Calculations on the point defect F_Se in pyrite-type MgSe₂ (Δμ at the growth limit of lowest defect ΔHf) with r2SCAN with HSE06 band edges (remark: further charges may be stable) yield a formation energy (EF = Eg/2) of 1.56 eV.
Calculations on the (10-11) face of Fe₂(SeO₃)₃ (ferric selenite) in P6₃/m (terminated by O over Se, from the bulk band edges) with r2SCAN+U yield an electron affinity χ of 4.4 eV.
Calculations on the point defect Hᵢ in PtOF₂ in Pca2₁ (in equilibrium with the host's decomposition products) with r2SCAN+rVV10 with HSE06 band edges (remark: further charges may be stable) yield a formation energy at the VBM for charge state +1 of -1.27 eV.
With r²SCAN, we obtain for an Er₃CuSiS₇(11-20) slab in P6₃ (terminated by Er over ErS, from the bulk band edges) (remark: 4f levels left out) an E_vac − E_VBM of 4.6 eV.
With r2SCAN with HSE06 band edges, we obtain for F on O's site in Pb5Zr4TiO15 in Cm (site 4b at 0.17 0.24 0.32, in the growth that favours it most) (remark: further charges may be stable) a formation energy (EF = Eg/2) of -0.27 eV.
With r²SCAN, we obtain for a BaMg₂Ge₂(103) slab in I4/mmm (terminated by Mg over Ge) a specific surface energy of 0.6 J/m2.
With r2SCAN+U, we obtain for a LiCaUF₈(112) slab in I-4 (terminated by F over F and F, from the bulk band edges) an E_vac − E_VBM of 7.9 eV.
With r2SCAN with HSE06 band edges, we obtain for the point defect Hᵢ in BaTiO₃ (BTO) in C222₁ (remark: further charges may be stable) a (+/0) charge transition level above the VBM of 3.51 eV and a (+/0) charge transition level below the CBM of 0.09 eV.